Task: estimate the r2SCAN+rVV10 result for the reaction CoCp(CO)2 → CoCp(CO)2* (between the inhibitors; CoCp(CO)2 = dicarbonyl(cyclopentadienyl)cobalt) at a full inhibitor layer of (dimethylamino)trimethylsilane (bound by SiMe3(NMe2) → SiC5H14N* + ½ H2; 1.9 per nm²) on bare Ru(0001) (1.57 nm² cell) (remark: not checked against measurements; other bonds change too; the inhibitors move aside, over an unknown barrier).
Answer: ΔE_r for forming the adsorbed products from the non-interacting reactants -2.71 eV

Q: What does r2SCAN+rVV10//rev-vdW-DF2 give for the reaction Mo(CH3C(CH2)(CH3)N)((CH3)3CN)Cl2* → Mo((CH3)3CN)Cl2* + CH3C(CH2)(CH3)N* on Mo(110) (remark: this method puts whole depositions too far uphill; a bond is so stretched that an adsorbate may be little more than its pieces)?
A: The ΔE_r (each adsorbed species calculated separately) is -0.06 eV.